DFT results

At the GGA-PBEsol level, In₃Sb in Pmm2, No. 25 shows a density of states within about 0.2 eV of the Fermi energy of 0.437 states/eV per atom and an avg. Fermi velocity vF of 8.749 10⁵ m/s. According to rev-vdW-DF2, BaSnO₂ in P4mm, No. 99 (constrained to the PbSnO₂ lattice) has a softest optical mode frequency at q = 0 (negative if unstable) of 122.6 cm-1. At the GGA-PBE level, Cd₅SeTe₄ in R3m, No. 160 shows a conduction-band effective mass of 0.04 m_e. According to GFN1-xTB (tight binding), Ru₇Ni in Im-3m, No. 229 has a softest optical mode frequency at q = 0 (negative if unstable) of -249.0 cm-1. At the GGA-PBEsol level, CdAg in Pm-3m (on the lattice of MgAg) shows a density of states within about 0.2 eV of the Fermi energy of 0.245 states/eV per atom. At the r2SCAN meta-GGA level, Pd₄GePb in P-6m2, No. 187 shows a density of states within about 0.2 eV of the Fermi energy of 0.467 states/eV per atom. At the GGA-PBE level, In₂AlPAs₂ in Cm, No. 8 shows a direction-averaged hole mass mh (harmonic mean) of 0.093 m_e. At the RPBE level, Cu3AsSe4 in I-42m (+2% biaxial strain in the (001) plane, other dimensions held) shows a density of states within about 0.2 eV of the Fermi energy of 0.382 states/eV per atom. At the r2SCAN meta-GGA level, CdZnS2 in P-4m2 (at 4.5 GPa) shows a direction-averaged hole mass mh (harmonic mean) of 0.379 m_e. At the LDA (VWN) level, WNbS₂Se₂ in P-6m2, No. 187 shows a density of states within about 0.2 eV of the Fermi energy of 0.486 states/eV per atom. According to GGA-PBEsol, a nanosheet of germanium monoselenide (uniaxial Δa/a0 = +4.8%, with a the shortest lattice vector) has a softest optical mode frequency at q = 0 (negative if unstable) of -64.68 cm-1. According to PBE0, hafnium orthosilicate in C2, No. 5 (constrained to the GeSiO₄ lattice) has a calculated lowest direct band-gap energy E_dir of 7.259 eV. At the PET-MAD-S 1.6 (machine-learned potential) level, TaMo₅ in P2/m, No. 10 shows a VRH shear modulus G of 94.35 GPa and a Young's modulus E in the Hill approximation of 239.8 GPa. At the DFT-LDA level, GaAlN2 in Pmc21 shows a mean atomic volume of 10.7 Å3/atom. According to PET-OMat-S (machine-learned potential), tungsten phosphide in P6₃/mmc, No. 194 has a formation energy from the elements of 0.28 eV/atom. According to GGA-PBEsol, InGa₃Te₄ in P3m1, No. 156 has a density of states within about 0.2 eV of the Fermi energy of 0.023 states/eV per atom.